rutile (titanium(IV) oxide) by the Bethe-Salpeter equation for an X-ray absorption spectrum (on r²SCAN's bands) -> cross-section at the first peak of the O K edge by the Bethe-Salpeter equation 2.03 Mb
orthorhombic LiMgPO4 (lithium magnesium orthophosphate) (Pnma, No. 62) by the Bethe-Salpeter equation for an X-ray absorption spectrum (on r²SCAN's bands) (remark: at one of O's 3 sites) -> cross-section at the first peak of the O K edge by the Bethe-Salpeter equation 2.58 Mb
monoclinic BaSr4O5 (C2/m, No. 12) by the Bethe-Salpeter equation for an X-ray absorption spectrum (on r²SCAN's bands) -> cross-section at the first peak of the O K edge by the Bethe-Salpeter equation 2.13 Mb
baddeleyite-type niobium(V) oxynitride (P21/c, No. 14) by the Bethe-Salpeter equation for an X-ray absorption spectrum (on r²SCAN's bands) -> cross-section at the first peak of the O K edge by the Bethe-Salpeter equation 1.52 Mb
triclinic Rb2Li2GeO4 (P-1, No. 2), element: O, site: O2 by the Bethe-Salpeter equation for an X-ray absorption spectrum (on r²SCAN's bands) (remark: at one of O's 4 sites) -> cross-section at the first peak of the O K edge by the Bethe-Salpeter equation 1.50 Mb
monoclinic Pb(SeO3)2 (P21/c, No. 14) by the Bethe-Salpeter equation for an X-ray absorption spectrum (on r²SCAN's bands) (remark: at one of O's 3 sites) -> cross-section at the first peak of the O K edge by the Bethe-Salpeter equation 1.11 Mb
triclinic Sr6Nb2O11 (P1, No. 1) by the Bethe-Salpeter equation for an X-ray absorption spectrum (on r²SCAN's bands) (remark: at one of O's 22 sites) -> cross-section at the first peak of the O K edge by the Bethe-Salpeter equation 2.51 Mb
triclinic Sr14Nb6O29 (P1, No. 1), element: O, site: O10 by the Bethe-Salpeter equation for an X-ray absorption spectrum (on r²SCAN's bands) (remark: at one of O's 29 sites) -> cross-section at the first peak of the O K edge by the Bethe-Salpeter equation 1.12 Mb